Calculated properties

formula  space group  case  functional  remark  result
α-Al2O3  R-3c  interstitial Co, charge 0, spin 1/2, about C1 symmetry, nucleus: O with 4 Al at 1.89 to 2.00 Å and 1 Co at 2.24 Å, 2.24 Å from the atom with the most spin  HSE  this charge is never the stable one  a_iso(¹⁷O) -31.9 MHz; anisotropic ¹⁷O hyperfine coupling constant b (A∥ = a + 2b) -4.39 MHz; ¹⁷O quadrupolar coupling constant CQ 2.04 MHz; quadrupolar asymmetry parameter ηQ 0.30; spin density integrated over the atom's Voronoi cell 0.022 electrons; s contribution to the site's PAW-sphere spin magnetisation 0.003 electrons
dissociation of adsorbed H2O into adsorbed OH and H on Ru(0001) with 1.9 preadsorbed Cp ligands per nm²  -  supercell area of 1.59 nm²  optB88-vdW//rev-vdW-DF2  not checked against measurements  reaction energy with each species adsorbed separately -0.52 eV
ScAl  Pm-3m  sodium diffusion by exchange with a vacancy, replacing scandium, with a scandium-site vacancy as its partner  r²SCAN  -  Bader atomic charge of sodium in the transition-state configuration 0.75 e; magnetic moment of Na at the transition state 0 μB; defect relaxation volume in the saddle-point configuration 2.4 Å^3; d_min(Na-Al) at the TS 2.88 angstrom; d_min(Na-Sc) at the TS 3.14 angstrom
reaction Hf(CH3)(NH3)Cp2* → Hf(CH3)Cp2* + NH3* on Hf/N-terminated HfN(100)  -  -  rev-vdW-DF2  this method missed its lab check  energy barrier for the surface reaction from the adsorbed initial state 0.44 eV